Calculated properties

compound & space group & system & functional & remark & a-axis lattice thermal conductivity of a single 100 nm grain [W m⁻¹ K⁻¹] & intragrain lattice thermal conductivity along b for a grain size of 100 nm [W m⁻¹ K⁻¹] & grain-interior phonon thermal conductivity parallel to c at 100 nm grain size [W m⁻¹ K⁻¹] \\
\hline
VO$_{3}$H$_{2}$ & C2/c, #15 & for T = 300 K & r2SCAN+U+rVV10 & - & 9.5 & 14 & 17 \\
PtPd$_{2}$ZnO$_{6}$ & Cmmm, #65 & for T = 600 K & r2SCAN meta-GGA & - & 4.8 & 4.6 & 6.5 \\
SrGa4S7 & Pmn21 & at 300 K & r2SCAN meta-GGA & - & 0.61 & 0.96 & 0.89 \\
CuBaSi$_{2}$O$_{6}$ & I4$_{1}$/acd, #142 & for T = 300 K & r2SCAN meta-GGA & - & 2.3 & 2.3 & 0.48 \\
AlSrB$_{3}$O$_{7}$ & Cmme, #67 & for T = 300 K & r2SCAN meta-GGA & - & 8.1 & 7.4 & 7.3 \\
TiMnO$_{3}$ & Cmcm, #63 & for T = 300 K & r2SCAN+U & - & 3.7 & 3.1 & 6.0 \\
ordered Cd$_{0.5}$Zn$_{0.5}$O & P$\bar{4}$m2, #115 & for T = 300 K & r2SCAN meta-GGA & - & 12 & 12 & 7.0 \\
alpha-NaFeO2-type HfSrN$_{2}$ & R$\bar{3}$m, #166 & for T = 300 K & r2SCAN meta-GGA & - & 6.3 & 6.3 & 4.0 \\
Al$_{2}$GeTe & I$\bar{4}$2d, #122 & for T = 600 K & r2SCAN+rVV10 & - & 4.9 & 4.9 & 4.7 \\
CaBa$_{2}$Te$_{3}$ & P$\bar{3}$m1, #164 & for T = 600 K & r2SCAN+rVV10 & - & 1.5 & 1.5 & 1.6 \\
VMg$_{2}$F$_{6}$ & P4$_{2}$/mnm, #136 & for T = 300 K & r2SCAN+U & - & 9.4 & 9.4 & 12 \\
scheelite-type YAsO$_{4}$ & - & for T = 300 K & r2SCAN meta-GGA & - & 9.0 & 9.0 & 6.3 \\
SnZnSbAs & I2$_{1}$2$_{1}$2$_{1}$, #24 & for T = 600 K & r2SCAN+rVV10 & - & 3.0 & 2.9 & 2.6 \\
Ba2CoF6 & P-1 & at 300 K & r2SCAN+U & - & 1.5 & 1.5 & 0.93 \\
Al$_{4}$InS$_{7}$ & Pmn2$_{1}$, #31 & for T = 600 K & r2SCAN meta-GGA & - & 0.89 & 1.2 & 1.5 \\
ordered Ba$_{0.2}$Ca$_{0.8}$Te & C2/m, #12 & for T = 300 K & r2SCAN+rVV10 & - & 2.4 & 2.8 & 2.4 \\
Sn$_{2}$Ca$_{3}$O$_{7}$ & Cmc2$_{1}$, #36 & for T = 600 K & r2SCAN meta-GGA & - & 2.0 & 2.4 & 2.5 \\
V$_{2}$PdO$_{6}$ & C2/c, #15 & for T = 300 K & r2SCAN meta-GGA & - & 3.6 & 2.5 & 3.7 \\
La2NiCoO6 & R-3 & at 300 K & r2SCAN+U & - & 2.6 & 2.6 & 3.0 \\
ScIn(AsO4)2 & No. 119 & at T = 300 K & r2SCAN meta-GGA & - & 4.5 & 4.5 & 5.5 \\
GaInSr$_{2}$O$_{5}$ & Cmc2$_{1}$, #36 & for T = 300 K & r2SCAN meta-GGA & - & 5.8 & 2.4 & 2.4 \\
WSe$_{2}$ & P6$_{3}$mc, #186 & for T = 600 K & r2SCAN+rVV10 & - & 15 & 15 & 0.37 \\
Ba7Ti(BO3)6 & R-3 & at 600 K & r2SCAN meta-GGA & - & 0.75 & 0.75 & 0.84 \\
Sn$_{2}$Mg$_{3}$Ba & C2/m, #12 & for T = 300 K & r2SCAN meta-GGA & metallic, and in good metals electrons carry most of the heat; the lattice part leaves out scattering by electrons, so may be too high & 1.4 & 1.8 & 1.1 \\
CaAs & P$\bar{6}$2m, #189 & for T = 600 K & r2SCAN+rVV10 & - & 2.1 & 2.1 & 2.0 \\
SnTiHfO$_{6}$ & P4$_{2}$nm, #102 & for T = 600 K & r2SCAN meta-GGA & - & 3.3 & 3.3 & 3.1 \\
AlKF$_{4}$ & P2$_{1}$/m, #11 & for T = 300 K & r2SCAN meta-GGA & - & 1.5 & 4.5 & 3.9 \\
CuBS$_{2}$ & P2$_{1}$, #4 & for T = 300 K & r2SCAN meta-GGA & - & 1.3 & 1.6 & 1.6 \\
Ba3Sr9Al4O16F4 & P422 & at 600 K & r2SCAN meta-GGA & - & 1.2 & 1.2 & 1.1 \\
Na$_{2}$KBO$_{3}$ & Pmmn, #59 & for T = 300 K & r2SCAN meta-GGA & - & 2.3 & 2.0 & 1.8 \\
Ga$_{2}$MgSe$_{4}$ & I$\bar{4}$, #82 & for T = 300 K & r2SCAN+rVV10 & - & 3.1 & 3.1 & 4.7 \\
MgCaB$_{14}$ & Imma, #74 & for T = 600 K & r2SCAN meta-GGA & - & 9.4 & 7.1 & 9.0 \\